Calculated properties

With r²SCAN+rVV10, we obtain for KAlGeSe3 in P21/m a calculated minimum direct energy gap of 1.17 eV. With r²SCAN+U, we obtain for UK3Cl6 in P21/c a calculated minimum direct energy gap of 2.66 eV and a calculated E_gap with SO coupling of 2.41 eV.